DFT results

Task: estimate the r²SCAN result for the bound Ar–vacancy pair, with the vacancy on the Ta site, in TaC [No. 225] (remark: not checked against measurements; the small cell strains the interstitial, raising its energy).
Answer: common logarithm of the vacancy content per matrix atom that puts half of the Ar in Ar–vacancy complexes at 100 °C -80.2, common logarithm of the vacancy content per matrix atom that puts half of the Ar in Ar–vacancy complexes at 400 °C -43.9 and common logarithm of the vacancy content per matrix atom that puts half of the Ar in Ar–vacancy complexes at 800 °C -27.1